Simulation summary

Q: What does DFT-r2SCAN give for ThCu5Hg (Pnma)?
A: The G-modulus is 41 GPa and the modulus of elasticity is 111 GPa.

Q: What does r2SCAN+U+rVV10 give for Gd3CuO6 (P-1)?
A: The G-modulus is 59 GPa and the modulus of elasticity is 154 GPa.

Task: estimate the DFT-r2SCAN result for MnFeP2 (P2_1/m).
Answer: G-modulus 131 GPa and modulus of elasticity 299 GPa

Q: What does DFT-r2SCAN give for La2Ge2Si (C2/m)?
A: The G-modulus is 36 GPa and the modulus of elasticity is 92 GPa.